With r2SCAN+rVV10, we obtain for C23H14N2 in P21, No. 4 an n-type DOS effective mass of 7.7 m_0, an electron effective density of states (Nc) at 300 K of 5.4e+20 per cm³, an energy distance from the lowest conduction band to the next of 0.00 eV, an effective mass of a hole (m*_h) of 5.0 m_0, a density of states effective mass of holes of 6.8 m_0 and a N_V (300 K) of 4.5e+20 per cm³.

Calculations on AlCdF6Na in Pnma, No. 62 with r2SCAN yield an n-type DOS effective mass of 0.69 m_0, an electron effective density of states (Nc) at 300 K of 1.5e+19 per cm³, an energy distance from the lowest conduction band to the next of 0.47 eV, an effective mass of a hole (m*_h) of 23 m_0, a density of states effective mass of holes of 22 m_0 and a N_V (300 K) of 2.5e+21 per cm³.

Calculations on Rb3ScCl6 in Fm-3m with r2SCAN+rVV10 yield an n-type DOS effective mass of 11 m_0, an electron effective density of states (Nc) at 300 K of 8.8e+20 per cm³, an energy distance from the lowest conduction band to the next of 0.00 eV, an effective mass of a hole (m*_h) of 3.4 m_0, a density of states effective mass of holes of 12 m_0 and a N_V (300 K) of 9.9e+20 per cm³.

With r2SCAN, we obtain for La2Cu(SeO3)4 in P21/c an n-type DOS effective mass of 19 m_0, an electron effective density of states (Nc) at 300 K of 2e+21 per cm³, an energy difference from the first conduction band to the next with the same spin of 2.09 eV, an effective mass of a hole (m*_h) of 28 m_0, a density of states effective mass of holes of 15 m_0 and a N_V (300 K) of 1.4e+21 per cm³.